DFT results

Task: estimate the r2SCAN meta-GGA result for AuBPt$_{3}$ (space group No. 12).
Answer: mean Bader charge on platinum atoms -0.19 e, mean Bader charge on gold atoms 0.04 e and mean Bader charge on boron atoms 0.53 e

Q: What does r2SCAN+rVV10 give for RbLiLaBr5 (space group C2/c)?
A: The mean Bader charge on rubidium atoms is 0.87 e, the mean Bader charge on lithium atoms is 0.90 e, the mean Bader charge on lanthanum atoms is 2.03 e and the mean Bader charge on bromine atoms is -0.76 e.

Task: estimate the r2SCAN meta-GGA result for F$_{3}$Fr (space group No. 19).
Answer: mean Bader charge on francium atoms 0.97 e and mean Bader charge on fluorine atoms -0.32 e

Q: What does r2SCAN meta-GGA give for Ni$_{4}$ScTi$_{3}$ (space group No. 166)?
A: The mean Bader charge on scandium atoms is 1.51 e, the mean Bader charge on titanium atoms is 1.32 e and the mean Bader charge on nickel atoms is -1.37 e.

Q: What does r2SCAN meta-GGA give for InPdPtY (space group No. 187)?
A: The mean Bader charge on yttrium atoms is 1.80 e, the mean Bader charge on palladium atoms is -0.92 e, the mean Bader charge on platinum atoms is -1.34 e and the mean Bader charge on indium atoms is 0.47 e.

Task: estimate the r2SCAN meta-GGA result for AgAl$_{3}$Sr (space group No. 63).
Answer: mean Bader charge on strontium atoms 1.35 e, mean Bader charge on silver atoms -1.79 e and mean Bader charge on aluminum atoms 0.15 e

Task: estimate the r2SCAN meta-GGA result for ILa$_{5}$Sn$_{3}$ (space group No. 193).
Answer: mean Bader charge on lanthanum atoms 1.28 e, mean Bader charge on tin atoms -1.86 e and mean Bader charge on iodine atoms -0.83 e

Task: estimate the r2SCAN meta-GGA result for Co$_{5}$Ga$_{7}$Sc (space group No. 44).
Answer: mean Bader charge on scandium atoms 1.56 e, mean Bader charge on cobalt atoms -0.30 e and mean Bader charge on gallium atoms -0.01 e

Task: estimate the r2SCAN meta-GGA result for CaEuPd$_{4}$Tl$_{2}$ (space group No. 187).
Answer: mean Bader charge on calcium atoms 1.40 e, mean Bader charge on europium atoms 1.35 e, mean Bader charge on palladium atoms -0.69 e and mean Bader charge on thallium atoms 0.01 e

Q: What does r2SCAN meta-GGA give for GeHoIr (space group No. 62)?
A: The mean Bader charge on holmium atoms is 1.62 e, the mean Bader charge on iridium atoms is -1.41 e and the mean Bader charge on germanium atoms is -0.21 e.

Q: What does r2SCAN meta-GGA give for S$_{5}$Th$_{2}$ (space group No. 60)?
A: The mean Bader charge on thorium atoms is 2.38 e and the mean Bader charge on sulfur atoms is -0.95 e.

Q: What does r2SCAN meta-GGA give for CrGe$_{2}$Ti$_{8}$ (space group No. 71)?
A: The mean Bader charge on titanium atoms is 0.73 e, the mean Bader charge on chromium atoms is -1.84 e and the mean Bader charge on germanium atoms is -1.99 e.

Q: What does r2SCAN meta-GGA give for AgCuS$_{4}$Sn$_{2}$ (space group No. 42)?
A: The mean Bader charge on silver atoms is 0.43 e, the mean Bader charge on copper atoms is 0.56 e, the mean Bader charge on tin atoms is 1.26 e and the mean Bader charge on sulfur atoms is -0.88 e.

Q: What does r2SCAN meta-GGA give for AgMnPd$_{4}$ (space group No. 12)?
A: The mean Bader charge on manganese atoms is 0.96 e, the mean Bader charge on palladium atoms is -0.24 e and the mean Bader charge on silver atoms is 0.00 e.

Q: What does r2SCAN meta-GGA give for Al$_{3}$Zr$_{5}$ (space group No. 140)?
A: The mean Bader charge on zirconium atoms is 0.83 e and the mean Bader charge on aluminum atoms is -1.39 e.

Q: What does r2SCAN+U give for Li2MnO2F (space group P-1)?
A: The mean Bader charge on lithium atoms is 0.91 e, the mean Bader charge on manganese atoms is 1.77 e, the mean Bader charge on oxygen atoms is -1.34 e and the mean Bader charge on fluorine atoms is -0.92 e.

Q: What does r2SCAN meta-GGA give for Ca2YAg3 (space group Cmmm)?
A: The mean Bader charge on calcium atoms is 1.34 e, the mean Bader charge on yttrium atoms is 1.58 e and the mean Bader charge on silver atoms is -1.42 e.

Q: What does r2SCAN+rVV10 give for C4H9NO2 (space group C2/c)?
A: The mean Bader charge on carbon atoms is 0.50 e, the mean Bader charge on hydrogen atoms is 0.20 e, the mean Bader charge on oxygen atoms is -1.29 e and the mean Bader charge on nitrogen atoms is -1.17 e.

Q: What does r2SCAN meta-GGA give for NbO$_{4}$Ru (space group No. 109)?
A: The mean Bader charge on ruthenium atoms is 1.65 e, the mean Bader charge on niobium atoms is 2.78 e and the mean Bader charge on oxygen atoms is -1.11 e.

Q: What does r2SCAN meta-GGA give for Ir$_{4}$PtV$_{5}$ (space group No. 123)?
A: The mean Bader charge on vanadium atoms is 1.17 e, the mean Bader charge on iridium atoms is -1.18 e and the mean Bader charge on platinum atoms is -1.11 e.

Task: estimate the r2SCAN+rVV10 result for Na4HgI4 (space group I4/m).
Answer: mean Bader charge on sodium atoms 0.86 e, mean Bader charge on mercury atoms -0.06 e and mean Bader charge on iodine atoms -0.85 e

Q: What does r2SCAN+rVV10 give for C20H11ClN2O2 (space group P-1)?
A: The mean Bader charge on carbon atoms is 0.22 e, the mean Bader charge on hydrogen atoms is 0.08 e, the mean Bader charge on oxygen atoms is -1.20 e, the mean Bader charge on nitrogen atoms is -1.29 e and the mean Bader charge on chlorine atoms is -0.25 e.

Q: What does r2SCAN meta-GGA give for BiNb$_{2}$Ti$_{6}$ (space group No. 11)?
A: The mean Bader charge on titanium atoms is 0.48 e, the mean Bader charge on niobium atoms is -0.76 e and the mean Bader charge on bismuth atoms is -1.37 e.

Q: What does r2SCAN+U give for BaCo$_{2}$O$_{8}$P$_{2}$ (space group No. 148)?
A: The mean Bader charge on barium atoms is 1.71 e, the mean Bader charge on cobalt atoms is 1.45 e, the mean Bader charge on phosphorus atoms is 3.85 e and the mean Bader charge on oxygen atoms is -1.54 e.